DFT (LDA) run on AgInCl₄ [P1̄] finished: electron effective mass m* = 0.43 m_e